First-principles data

Zr18O4N17 (C2/m) | DFT (r2SCAN) | shear modulus 112 GPa | Young's modulus 279 GPa
CuK15Si16O16N16 (No. 1) | hybrid DFT (HSE06) | calculated band gap 5.14 eV